Simulation summary

PET-OMat-S (machine-learned potential) run on Ca₈Zn₃Ag (space group P422) finished: elastic-constant Debye temperature T_D = 211.6 K
GGA-PBEsol run on CsRb3S2 (space group P-4m2) finished: elastic-constant Debye temperature T_D = 147.8 K
GGA-PBEsol run on PtPd₂Al (space group P4/mmm) finished: elastic-constant Debye temperature T_D = 338.9 K
GGA-PBEsol run on SrLaCu (space group Cmcm) finished: elastic-constant Debye temperature T_D = 151.7 K
GGA-PBEsol run on AgLiCdSiS4 (space group I-4) finished: elastic-constant Debye temperature T_D = 270.8 K
GGA-PBEsol run on V2CO (space group R3m) finished: elastic-constant Debye temperature T_D = 700.1 K
GGA-PBEsol run on IrPTe (space group Pmn2₁) finished: elastic-constant Debye temperature T_D = 371.2 K
GGA-PBEsol run on ordered Mg₀.₄Zn₀.₆O (space group Cm) finished: elastic-constant Debye temperature T_D = 444.1 K
GGA-PBEsol run on V₅Pd (space group Cmmm) finished: elastic-constant Debye temperature T_D = 458.4 K
GGA-PBEsol run on marcasite ferrous disulfide (space group Pnnm), under an applied pressure of 4 GPa finished: elastic-constant Debye temperature T_D = 743.5 K; vs measured: FeS2 (Pa-3) at ambient pressure: Debye temperature 645 K (from Debye-type fit to thermal expansion)
HISS run on Ca2RhCuGa (space group Imm2) finished: elastic-constant Debye temperature T_D = 283.1 K
PET-OMat-S (machine-learned potential) run on NaCP (space group Cc) finished: elastic-constant Debye temperature T_D = 184.7 K
GGA-PBEsol run on FrNiH (space group Cmcm) finished: elastic-constant Debye temperature T_D = 123.5 K
GGA-PBEsol run on ordered AgMgInTe₀.₅Se₂.₅ (space group P1) finished: elastic-constant Debye temperature T_D = 179.8 K
r2SCAN+D3(BJ) run on Zr₂Ta₂CN (space group P2/m) finished: elastic-constant Debye temperature T_D = 434.0 K
GGA-PBEsol run on InBSb₂ (space group P4̄m2) finished: elastic-constant Debye temperature T_D = 243.8 K